Relaxed structures from a DFT study of O on C's site near the interface of SiO2 on the polar faces of 4H-SiC

They can include metastable forms and reference structures, such as a clean host or a free molecule. Learned potentials proposed many of the starting structures, and made any amorphous part.

A periodic cell (C90H8O64Si120, charge +1, net moment 1 μB), relaxed in r2SCAN:
282
Lattice="11.0972 0 0 -0.4268 11.089 0 -0.8096 0.6209 25.9901" pbc="T T T"
O 3.259 8.107 0.418
C 4.069 4.598 0.505
C 4.937 1.646 0.636
C 10.846 0.121 0.745
C 7.953 1.062 0.72
C 0.924 5.275 0.728
C 6.115 6.884 0.684
C 8.283 9.037 0.685
C 2.317 10.622 0.711
C 1.871 2.401 0.753
C 9.993 3.055 0.773
C 7.026 3.914 0.766
C 9.174 6.087 0.801
C 0.223 8.285 0.757
C 5.325 9.859 0.765
Si 3.619 2.883 1.241
Si 6.594 2.195 1.345
Si 5.723 5.134 1.297
Si 2.704 5.639 1.28
Si 7.847 7.338 1.345
Si 4.938 8.158 1.321
Si 1.875 8.924 1.299
Si 7.054 10.351 1.262
Si 1.443 0.693 1.369
Si 0.575 3.564 1.392
Si 8.73 4.331 1.384
Si -0.227 6.59 1.429
Si 9.993 9.507 1.359
Si 4.041 11.076 1.351
Si 9.622 1.373 1.484
C 1.465 0.668 3.244
C 6.59 2.159 3.226
C 3.614 2.892 3.163
C 5.72 5.116 3.187
C 2.737 5.804 3.175
C 7.866 7.322 3.219
C 4.844 8.072 3.172
C 1.926 8.795 3.165
C 10.002 9.518 3.236
C 7.032 10.316 3.176
C 4.032 11.041 3.224
C 9.594 1.387 3.317
C 0.607 3.603 3.263
C 8.73 4.362 3.253
C -0.224 6.575 3.274
Si 5.303 3.386 3.845
Si 4.438 6.332 3.823
Si 1.492 7.065 3.841
Si 6.588 8.576 3.821
Si 6.17 0.437 3.855
Si 3.181 1.177 3.857
Si 0.199 1.89 3.921
Si 8.294 2.636 3.887
Si 2.326 4.095 3.852
Si 10.439 4.844 3.892
Si 7.432 5.595 3.852
Si 9.577 7.805 3.88
Si 3.603 9.319 3.854
Si 0.617 10.026 3.858
Si 8.725 10.752 3.891
C 6.165 0.418 5.743
C 5.306 3.381 5.74
C 2.334 4.111 5.748
C 7.436 5.596 5.737
C 4.449 6.345 5.718
C 1.489 7.076 5.731
C 6.578 8.565 5.716
C 3.602 9.303 5.74
C 3.18 1.169 5.753
C 0.194 1.892 5.789
C 8.293 2.632 5.763
C 10.439 4.85 5.764
C 9.578 7.807 5.757
C 0.623 10.023 5.751
C 8.721 10.752 5.767
Si 1.478 0.665 6.401
Si 9.573 1.394 6.388
Si 6.582 2.139 6.379
Si 3.609 2.887 6.396
Si 0.631 3.623 6.391
Si 8.723 4.362 6.374
Si 5.725 5.111 6.362
Si 2.756 5.841 6.381
Si -0.222 6.579 6.37
Si 7.858 7.327 6.358
Si 4.877 8.066 6.369
Si 1.904 8.796 6.387
Si 10.007 9.53 6.393
Si 7.01 10.278 6.39
Si 4.034 11.026 6.389
C 8.726 4.36 8.246
C 5.721 5.114 8.241
C -0.216 6.585 8.242
C 7.857 7.336 8.23
C 1.475 0.669 8.286
C 9.572 1.392 8.255
C 6.577 2.128 8.257
C 3.61 2.885 8.287
C 0.636 3.628 8.261
C 2.754 5.844 8.274
C 4.881 8.066 8.259
C 1.904 8.799 8.272
C 10.009 9.537 8.273
C 7.01 10.28 8.278
C 4.031 11.021 8.281
Si 6.988 3.86 8.842
Si 9.157 6.117 8.829
Si 7.869 0.919 8.919
Si 4.879 1.653 8.944
Si 1.905 2.401 8.929
Si 10.032 3.108 8.858
Si 4.029 4.61 8.922
Si 1.047 5.348 8.915
Si 6.16 6.834 8.891
Si 3.184 7.568 8.919
Si 0.194 8.303 8.903
Si 8.293 9.049 8.904
Si 5.305 9.786 8.923
Si 2.328 10.524 8.918
Si -0.668 11.268 8.911
C 10.045 3.098 10.715
C 6.98 3.852 10.69
C 9.157 6.124 10.676
C 7.873 0.925 10.826
C 1.902 2.412 10.832
C 4.033 4.613 10.825
C 1.046 5.346 10.822
C 6.162 6.834 10.786
C 3.189 7.571 10.822
C 0.19 8.299 10.791
C 8.292 9.049 10.797
C 5.306 9.787 10.825
C 2.323 10.527 10.803
C -0.672 11.277 10.8
C 4.876 1.653 10.869
Si 8.727 4.359 11.112
Si 1.468 0.678 11.417
Si 5.766 5.096 11.398
Si -0.262 6.565 11.406
Si 7.877 7.304 11.398
Si 1.892 8.803 11.427
Si 10.009 9.546 11.405
Si 7.016 10.282 11.448
Si 9.582 1.429 11.461
Si 6.602 2.167 11.458
Si 3.596 2.904 11.506
Si 0.599 3.625 11.465
Si 2.759 5.847 11.463
Si 4.898 8.063 11.471
Si 4.018 11.001 11.485
C 8.734 4.344 12.835
C 1.472 0.681 13.273
C 5.811 5.085 13.277
C -0.29 6.539 13.308
C 7.896 7.276 13.294
C 1.874 8.8 13.3
C 10.012 9.563 13.274
C 7.016 10.284 13.337
C 9.58 1.457 13.437
C 6.615 2.181 13.389
C 0.561 3.63 13.418
C 2.778 5.863 13.367
C 4.916 8.059 13.413
C 4.015 10.984 13.404
C 3.579 2.924 13.467
Si 7.631 5.443 13.811
Si 8.351 2.884 13.893
Si 10.191 4.798 13.864
Si 4.549 6.302 13.934
Si 1.416 7.077 13.908
Si 9.592 7.821 13.862
Si 0.614 10.049 13.897
Si 8.725 10.783 13.94
Si 6.163 0.433 13.972
Si 3.16 1.151 13.97
Si 0.222 1.878 14.003
Si 5.343 3.416 13.972
Si 6.659 8.532 13.978
Si 3.552 9.22 14.041
Si 2.243 4.199 14.054
C 8.714 4.412 15.16
H 1.257 7.151 15.355
O 9.536 7.957 15.493
O 0.67 10.218 15.544
O 6.042 0.446 15.588
O 2.957 1.033 15.602
O 5.506 3.625 15.604
O 4.785 6.165 15.564
O 6.988 8.574 15.612
O 8.732 10.532 15.574
O 0.427 1.665 15.664
O 1.992 4.484 15.672
O 3.324 8.947 15.658
Si 8.487 9.022 16.146
Si 1.531 0.552 16.231
H 8.694 4.453 16.246
Si 5.182 4.915 16.531
Si 6.215 0.757 17.149
H 10.397 1.753 17.101
Si 2.398 5.136 17.109
O 2.443 6.753 17.107
Si 3.085 8.247 17.118
O 7.438 1.799 17.312
O 3.878 4.568 17.424
O 6.274 5.285 17.659
O 8.764 8.981 17.715
O 4.88 1.454 17.769
O 4.554 8.176 17.779
O 1.227 11.513 17.834
O 6.088 10.413 17.861
O 10.007 1.533 17.959
O 2.103 9.112 18.077
O 1.5 4.588 18.342
Si 8.597 2.163 18.378
O 8.723 3.784 18.519
Si 5.587 9.07 18.625
O 8.956 6.497 18.693
Si 8.402 8.003 18.946
Si 1.485 10.334 18.942
O 6.791 8.081 19.057
Si 4.559 2.224 19.164
O 2.997 2.614 19.312
Si 5.882 5.048 19.255
O 5.496 3.491 19.428
Si 8.699 5.094 19.474
Si 1.88 3.713 19.665
H 4.829 5.941 19.729
O 0.072 10.028 19.658
O 8.145 1.46 19.771
O 4.849 9.558 19.964
O 7.229 5.25 20.135
O 0.526 3.006 20.212
O 2.506 10.677 20.178
O 4.971 1.173 20.319
O 9.068 8.589 20.291
O 9.799 4.893 20.638
Si 4.063 10.765 20.661
Si -1 9.712 20.82
O 2.414 4.674 20.897
Si 8.66 1.181 21.267
Si -0.533 3.621 21.286
O 9.247 11.001 21.314
O 9.506 2.494 21.724
O 1.101 6.753 21.823
O -0.209 9.074 22.099
O 7.346 0.947 22.213
Si 1.633 5.258 22.192
O 4.537 10.636 22.213
O 0.373 4.255 22.502
Si 0.221 7.696 22.79
Si 5.618 11.52 23.048
O 10.001 6.851 23.238
O 2.494 5.469 23.552
O 5.171 1.531 23.822
O 8.821 4.494 24.097
O 1.176 8.022 24.111
O 4.241 3.748 24.238
O 2.4 10.306 24.204
O 9.736 2.059 24.307
O 5.023 6.068 24.282
O 3.947 8.305 24.311
O 6.684 8.261 24.274
O 8.721 10.386 24.322
O 6.167 10.668 24.302
O -0.011 11.305 24.299
O 2.579 1.749 24.367
Si 9.596 5.897 24.47
Si 3.677 5.183 24.61
Si 4.089 2.251 24.741
Si 2.474 8.782 24.651
Si 5.32 7.557 24.811
Si 7.326 9.69 24.821
Si 1.48 11.46 24.855
Si 9.617 11.658 24.867
Si 8.772 3.149 25.033
O 7.415 2.17 25.313
O -0.088 5.673 25.29
O 8.559 6.793 25.349
H 0.977 3.045 25.649
H 6.245 4.516 25.661
H -0.657 8.869 25.655
H 4.497 10.5 25.663

A periodic cell (C90H8O64Si120, charge +1, net moment 1 μB), relaxed in r2SCAN:
282
Lattice="11.0972 0 0 -0.4268 11.089 0 -0.8096 0.6209 25.9901" pbc="T T T"
O 2.722 7.543 0.388
C 4.053 4.677 0.474
C 4.926 1.626 0.627
C 10.845 0.1 0.748
C 7.96 1.034 0.73
C 1.887 2.364 0.734
C 0.949 5.282 0.701
C 6.212 6.831 0.716
C 8.264 9.019 0.691
C 2.32 10.518 0.734
C 10.006 3.038 0.77
C 7.021 3.876 0.767
C 9.186 6.048 0.801
C 0.135 8.277 0.788
C 5.312 9.809 0.781
Si 3.621 2.89 1.22
Si 2.708 5.782 1.17
Si 6.594 2.162 1.343
Si 5.742 5.12 1.302
Si 1.805 8.834 1.322
Si 7.043 10.322 1.277
Si 1.452 0.645 1.366
Si 0.593 3.554 1.368
Si 8.731 4.303 1.381
Si -0.24 6.566 1.432
Si 7.888 7.311 1.365
Si 9.956 9.5 1.373
Si 4.035 11.028 1.354
Si 9.631 1.357 1.489
Si 5.086 8.102 1.463
C 3.627 2.896 3.143
C 2.761 5.861 3.084
C 1.479 0.658 3.24
C 6.598 2.142 3.226
C 0.627 3.602 3.242
C 5.734 5.105 3.192
C 7.895 7.313 3.241
C 1.933 8.774 3.181
C 7.049 10.307 3.194
C 4.043 11.026 3.227
C 9.612 1.383 3.321
C 8.74 4.347 3.251
C -0.215 6.561 3.278
C 4.932 8.075 3.292
C 10.008 9.513 3.25
Si 3.194 1.171 3.848
Si 5.319 3.378 3.841
Si 2.347 4.116 3.805
Si 4.468 6.337 3.832
Si 1.498 7.06 3.845
Si 6.182 0.422 3.863
Si 0.219 1.887 3.914
Si 8.305 2.624 3.888
Si 10.449 4.832 3.887
Si 7.45 5.587 3.859
Si 9.596 7.796 3.895
Si 6.637 8.575 3.878
Si 3.628 9.301 3.865
Si 0.628 10.018 3.863
Si 8.739 10.75 3.903
C 3.196 1.168 5.746
C 5.324 3.373 5.736
C 2.355 4.124 5.714
C 7.453 5.59 5.745
C 4.464 6.334 5.726
C 1.507 7.066 5.732
C 6.182 0.408 5.75
C 0.214 1.89 5.783
C 8.307 2.624 5.764
C 10.453 4.841 5.761
C 9.601 7.799 5.769
C 6.619 8.563 5.761
C 3.617 9.297 5.751
C 0.639 10.018 5.755
C 8.74 10.75 5.777
Si 1.495 0.661 6.398
Si 9.592 1.391 6.389
Si 6.597 2.13 6.38
Si 3.624 2.888 6.383
Si 0.651 3.622 6.378
Si 8.738 4.353 6.376
Si 5.742 5.102 6.366
Si 2.775 5.838 6.383
Si -0.204 6.569 6.374
Si 7.884 7.319 6.379
Si 4.901 8.062 6.375
Si 1.921 8.79 6.39
Si 10.025 9.524 6.4
Si 7.033 10.276 6.41
Si 4.048 11.021 6.391
C 8.743 4.352 8.248
C 5.738 5.106 8.243
C -0.199 6.575 8.245
C 7.877 7.325 8.246
C 1.49 0.663 8.284
C 9.589 1.388 8.257
C 6.592 2.123 8.259
C 3.623 2.881 8.278
C 0.657 3.623 8.253
C 2.77 5.836 8.275
C 4.898 8.059 8.265
C 1.918 8.79 8.274
C 10.025 9.531 8.279
C 7.028 10.279 8.293
C 4.045 11.016 8.283
Si 7.004 3.853 8.845
Si 9.176 6.107 8.837
Si 7.886 0.916 8.925
Si 4.893 1.648 8.942
Si 1.921 2.395 8.925
Si 10.051 3.102 8.855
Si 4.045 4.604 8.921
Si 1.065 5.341 8.916
Si 6.176 6.826 8.897
Si 3.2 7.561 8.921
Si 0.209 8.295 8.907
Si 8.31 9.042 8.912
Si 5.32 9.78 8.928
Si 2.342 10.517 8.918
Si -0.652 11.262 8.912
C 10.061 3.091 10.714
C 6.994 3.844 10.693
C 9.173 6.114 10.682
C 7.888 0.92 10.83
C 1.917 2.404 10.829
C 4.048 4.605 10.825
C 1.062 5.338 10.822
C 6.176 6.825 10.79
C 3.202 7.563 10.823
C 0.203 8.29 10.794
C 8.307 9.041 10.802
C 5.319 9.779 10.828
C 2.336 10.519 10.803
C -0.658 11.27 10.801
C 4.89 1.646 10.868
Si 8.742 4.349 11.114
Si 1.482 0.67 11.417
Si 5.78 5.088 11.401
Si -0.247 6.556 11.409
Si 7.892 7.294 11.4
Si 1.906 8.795 11.427
Si 10.024 9.539 11.407
Si 7.03 10.275 11.449
Si 9.597 1.422 11.462
Si 6.615 2.159 11.461
Si 3.61 2.896 11.506
Si 0.614 3.617 11.464
Si 2.774 5.839 11.463
Si 4.91 8.056 11.473
Si 4.03 10.993 11.485
C 8.746 4.333 12.838
C 1.485 0.673 13.272
C 5.823 5.075 13.28
C -0.277 6.529 13.309
C 7.909 7.266 13.295
C 1.885 8.792 13.3
C 10.025 9.554 13.275
C 7.028 10.275 13.335
C 9.592 1.448 13.438
C 6.627 2.17 13.394
C 0.573 3.621 13.415
C 2.791 5.854 13.367
C 4.926 8.049 13.414
C 4.026 10.975 13.404
C 3.591 2.915 13.465
Si 7.644 5.433 13.813
Si 8.363 2.874 13.896
Si 10.203 4.788 13.865
Si 4.561 6.293 13.936
Si 1.428 7.068 13.907
Si 9.604 7.811 13.861
Si 0.626 10.041 13.897
Si 8.737 10.774 13.94
Si 6.174 0.42 13.973
Si 3.172 1.143 13.969
Si 0.233 1.87 14.002
Si 5.354 3.407 13.974
Si 2.254 4.189 14.049
Si 6.668 8.522 13.974
Si 3.563 9.211 14.042
C 8.727 4.403 15.162
H 1.267 7.144 15.354
O 9.543 7.947 15.492
O 0.68 10.211 15.543
O 6.05 0.416 15.588
O 2.968 1.026 15.602
O 5.511 3.616 15.607
O 4.793 6.157 15.567
O 6.991 8.562 15.607
O 8.739 10.52 15.573
O 0.436 1.658 15.664
O 1.999 4.471 15.666
O 3.33 8.934 15.659
Si 8.489 9.009 16.14
Si 1.541 0.545 16.229
H 8.707 4.445 16.248
Si 5.185 4.905 16.534
Si 6.218 0.734 17.149
H 10.401 1.727 17.104
Si 2.398 5.122 17.104
O 2.437 6.738 17.104
Si 3.071 8.236 17.117
O 7.443 1.776 17.302
O 3.879 4.561 17.424
O 6.275 5.271 17.665
O 8.749 8.959 17.708
O 4.883 1.438 17.759
O 4.527 8.174 17.803
O 1.232 11.507 17.832
O 6.078 10.396 17.877
O 10.007 1.51 17.962
O 2.075 9.095 18.065
O 1.493 4.563 18.327
Si 8.597 2.147 18.371
O 8.723 3.767 18.505
Si 5.572 9.057 18.644
O 8.948 6.473 18.691
Si 8.377 7.974 18.928
Si 1.473 10.32 18.935
O 6.767 8.045 19.042
Si 4.557 2.203 19.152
O 2.992 2.582 19.284
Si 5.883 5.028 19.26
O 5.488 3.472 19.423
Si 8.701 5.067 19.472
Si 1.878 3.681 19.643
O 0.052 10.02 19.637
H 4.834 5.922 19.74
O 8.133 1.458 19.766
O 4.862 9.546 20.001
O 7.232 5.218 20.139
O 0.526 2.975 20.198
O 2.498 10.649 20.174
O 4.961 1.154 20.31
O 9.027 8.58 20.266
O 9.804 4.859 20.632
Si 4.049 10.753 20.674
Si 10.063 9.699 20.782
O 2.43 4.636 20.869
Si 8.65 1.169 21.259
Si -0.524 3.588 21.282
O 9.233 10.988 21.294
O 9.508 2.47 21.726
O 0.996 6.67 21.694
O -0.272 9.019 22.049
Si 1.631 5.239 22.143
O 7.34 0.924 22.204
O 4.493 10.661 22.242
O 0.402 4.206 22.494
Si 0.105 7.597 22.668
Si 5.609 11.534 23.052
O 9.893 6.762 23.156
O 2.519 5.555 23.472
O 5.226 1.609 23.804
O 1.046 7.859 23.976
O 8.794 4.45 24.097
O 4.033 3.7 24.213
O 2.636 1.531 24.341
O 9.76 2.028 24.308
O 5.084 5.981 24.29
O 6.597 8.273 24.267
O 8.683 10.369 24.322
O 6.135 10.682 24.316
O -0.02 11.22 24.32
Si 9.545 5.87 24.45
O 2.332 10.05 24.355
O 3.808 8.061 24.471
Si 3.66 5.195 24.565
Si 4.069 2.201 24.729
Si 2.298 8.499 24.698
Si 7.281 9.682 24.828
Si 5.305 7.484 24.858
Si 1.476 11.302 24.884
Si 9.61 11.618 24.87
Si 8.785 3.11 25.035
O 7.441 2.126 25.324
O -0.13 5.676 25.266
O 8.512 6.769 25.338
H 0.993 2.999 25.628
H 6.242 4.488 25.662
H -0.703 8.852 25.683
H 4.471 10.391 25.681

A periodic cell (C90H8O64Si120, charge +1, net moment 1 μB), relaxed in r2SCAN:
282
Lattice="11.0972 0 0 -0.4268 11.089 0 -0.8096 0.6209 25.9901" pbc="T T T"
C 4.052 4.68 0.521
C 4.944 1.657 0.646
C 10.859 0.121 0.749
C 7.956 1.056 0.734
C 0.992 5.337 0.733
C 6.129 6.886 0.717
C 8.289 9.04 0.698
C 2.362 10.553 0.669
C 1.891 2.393 0.755
C 10.016 3.069 0.785
C 7.033 3.914 0.773
C 9.186 6.091 0.804
C 0.23 8.277 0.769
C 5.276 9.789 0.793
O 3.236 7.527 1.049
Si 3.626 2.905 1.25
Si 5.743 5.141 1.309
Si 2.757 5.788 1.297
Si 1.92 8.839 1.3
Si 7.037 10.326 1.278
Si 1.472 0.66 1.355
Si 6.602 2.196 1.357
Si 0.61 3.585 1.39
Si 8.741 4.337 1.389
Si -0.224 6.598 1.446
Si 7.859 7.342 1.359
Si 4.932 8.086 1.437
Si 10.007 9.508 1.368
Si 4.042 11.064 1.351
Si 9.638 1.374 1.491
C 1.483 0.667 3.237
C 6.601 2.162 3.238
C 3.625 2.904 3.17
C 5.734 5.119 3.203
C 2.754 5.826 3.18
C 7.882 7.328 3.237
C 1.924 8.811 3.194
C 10.013 9.524 3.246
C 7.039 10.317 3.192
C 4.04 11.042 3.23
C 9.607 1.393 3.323
C 0.624 3.614 3.263
C 8.741 4.368 3.259
C -0.213 6.58 3.29
C 4.894 8.076 3.267
Si 6.178 0.439 3.866
Si 3.192 1.181 3.86
Si 0.216 1.895 3.916
Si 8.306 2.641 3.895
Si 5.317 3.391 3.857
Si 2.339 4.109 3.859
Si 10.449 4.849 3.901
Si 7.447 5.601 3.867
Si 4.463 6.335 3.867
Si 1.499 7.082 3.865
Si 9.59 7.812 3.895
Si 6.614 8.582 3.868
Si 3.612 9.322 3.88
Si 0.63 10.031 3.872
Si 8.736 10.757 3.898
C 4.46 6.345 5.75
C 6.175 0.422 5.754
C 3.19 1.176 5.758
C 0.208 1.898 5.788
C 8.304 2.637 5.771
C 5.317 3.386 5.751
C 2.346 4.124 5.753
C 10.449 4.854 5.773
C 7.447 5.601 5.752
C 1.5 7.082 5.751
C 9.59 7.813 5.771
C 6.599 8.572 5.752
C 3.611 9.31 5.764
C 0.63 10.032 5.765
C 8.731 10.759 5.775
Si 1.487 0.672 6.409
Si 9.585 1.399 6.393
Si 6.592 2.143 6.388
Si 3.619 2.893 6.404
Si 0.641 3.629 6.396
Si 8.733 4.365 6.385
Si 5.738 5.113 6.381
Si 2.765 5.847 6.401
Si -0.212 6.583 6.383
Si 7.873 7.331 6.38
Si 4.89 8.074 6.389
Si 1.912 8.805 6.403
Si 10.017 9.537 6.405
Si 7.023 10.286 6.409
Si 4.042 11.033 6.402
C 7.867 7.337 8.248
C 1.483 0.675 8.294
C 9.581 1.397 8.261
C 6.586 2.132 8.266
C 3.618 2.89 8.295
C 0.646 3.632 8.267
C 8.734 4.363 8.256
C 5.731 5.116 8.256
C 2.761 5.847 8.29
C -0.209 6.587 8.254
C 4.89 8.07 8.275
C 1.91 8.803 8.286
C 10.016 9.541 8.285
C 7.019 10.287 8.293
C 4.039 11.027 8.292
Si 9.166 6.119 8.843
Si 7.879 0.924 8.929
Si 1.912 2.405 8.938
Si 10.041 3.111 8.865
Si 6.997 3.863 8.854
Si 4.037 4.613 8.934
Si 1.054 5.351 8.926
Si 6.168 6.837 8.905
Si 3.191 7.572 8.932
Si 0.2 8.307 8.914
Si 8.301 9.052 8.916
Si 5.313 9.791 8.935
Si 2.334 10.529 8.927
Si -0.661 11.272 8.919
Si 4.887 1.657 8.954
C 10.051 3.1 10.723
C 6.986 3.853 10.702
C 9.163 6.124 10.688
C 7.88 0.928 10.836
C 1.908 2.414 10.839
C 4.039 4.615 10.836
C 1.052 5.348 10.831
C 6.167 6.835 10.798
C 3.193 7.573 10.833
C 0.193 8.301 10.801
C 8.297 9.051 10.807
C 5.311 9.789 10.835
C 2.327 10.53 10.811
C -0.667 11.28 10.808
C 4.882 1.656 10.877
Si 8.733 4.359 11.123
Si 1.472 0.681 11.425
Si 5.772 5.098 11.409
Si -0.257 6.566 11.416
Si 7.883 7.305 11.407
Si 1.896 8.805 11.434
Si 10.014 9.549 11.413
Si 9.588 1.431 11.47
Si 6.607 2.169 11.469
Si 3.601 2.906 11.515
Si 0.603 3.627 11.473
Si 2.764 5.849 11.472
Si 4.901 8.065 11.48
Si 7.021 10.285 11.455
Si 4.021 11.003 11.492
C 8.737 4.343 12.845
C 1.475 0.682 13.28
C 5.814 5.085 13.289
C -0.287 6.539 13.315
C 7.899 7.276 13.301
C 1.875 8.801 13.305
C 10.015 9.564 13.281
C 7.019 10.284 13.341
C 9.583 1.458 13.445
C 6.618 2.18 13.4
C 0.563 3.63 13.423
C 2.78 5.863 13.376
C 4.916 8.059 13.42
C 4.016 10.984 13.408
C 3.581 2.925 13.473
Si 7.635 5.443 13.821
Si 8.354 2.884 13.904
Si 10.194 4.798 13.873
Si 4.551 6.302 13.943
Si 1.418 7.079 13.914
Si 9.594 7.821 13.867
Si 0.616 10.051 13.903
Si 8.727 10.784 13.946
Si 6.164 0.429 13.976
Si 3.163 1.152 13.974
Si 0.224 1.879 14.01
Si 5.345 3.416 13.981
Si 6.659 8.531 13.979
Si 3.552 9.22 14.046
Si 2.244 4.198 14.059
C 8.718 4.413 15.17
H 1.255 7.155 15.36
O 9.535 7.956 15.498
O 0.671 10.22 15.55
O 6.035 0.422 15.59
O 2.961 1.035 15.606
O 5.5 3.623 15.613
O 4.781 6.163 15.573
O 6.982 8.571 15.612
O 8.729 10.53 15.579
O 0.428 1.667 15.672
O 1.986 4.478 15.675
O 3.313 8.942 15.66
Si 8.48 9.018 16.144
Si 1.535 0.554 16.235
H 8.699 4.454 16.256
Si 5.172 4.911 16.54
Si 6.209 0.736 17.149
H 10.391 1.73 17.117
Si 2.385 5.128 17.114
O 2.42 6.744 17.111
Si 3.062 8.239 17.117
O 7.434 1.778 17.297
O 3.866 4.566 17.43
O 6.262 5.274 17.672
O 8.739 8.967 17.712
O 1.661 0.428 17.835
O 4.877 1.439 17.765
O 4.528 8.163 17.778
O 6.074 10.395 17.869
O 9.993 1.511 17.972
O 2.081 9.105 18.073
O 1.484 4.57 18.34
Si 8.581 2.148 18.373
O 8.707 3.769 18.505
Si 5.562 9.052 18.625
O 8.933 6.475 18.685
Si 8.365 7.977 18.927
Si 1.468 10.329 18.939
O 6.756 8.045 19.039
Si 4.542 2.203 19.157
O 2.974 2.575 19.277
Si 5.865 5.031 19.266
O 5.467 3.476 19.433
Si 8.683 5.071 19.468
Si 1.863 3.673 19.649
O 0.031 10.034 19.611
H 4.818 5.928 19.745
O 8.106 1.461 19.766
O 4.826 9.538 19.966
O 7.217 5.221 20.141
O 0.503 2.974 20.192
O 2.482 10.65 20.189
O 4.944 1.154 20.315
O 9.015 8.583 20.264
O 9.787 4.865 20.627
Si 4.044 10.746 20.669
Si 10.051 9.71 20.764
O 2.422 4.6 20.892
Si 8.628 1.173 21.259
Si -0.549 3.589 21.273
O 9.212 10.991 21.285
O 9.484 2.475 21.721
O 1.022 6.654 21.688
O -0.253 9.034 22.009
O 7.327 0.95 22.22
Si 1.611 5.209 22.157
O 4.55 10.624 22.213
O 0.364 4.199 22.492
Si 0.173 7.636 22.648
Si 5.598 11.535 23.059
O 9.975 6.815 23.194
O 2.461 5.459 23.519
O 5.138 1.565 23.797
O 1.199 7.977 23.873
O 2.351 10.413 23.895
O 8.829 4.51 24.124
O 9.728 2.07 24.315
O 4.24 3.797 24.288
O 4.949 6.152 24.275
O 6.632 8.302 24.296
O 8.7 10.404 24.326
O 6.148 10.719 24.341
O -0.026 11.323 24.3
O 2.56 1.801 24.404
O 3.888 8.415 24.384
Si 9.604 5.919 24.474
Si 2.354 8.907 24.466
Si 3.635 5.232 24.604
Si 4.08 2.286 24.748
Si 5.252 7.629 24.839
Si 7.303 9.717 24.835
Si 1.491 11.459 24.788
Si 9.607 11.667 24.872
Si 8.774 3.16 25.047
O 7.413 2.183 25.328
O -0.068 5.736 25.296
O 8.565 6.82 25.351
H 1.004 3.048 25.652
H 6.242 4.521 25.667
H -0.643 8.847 25.666
H 4.456 10.401 25.691
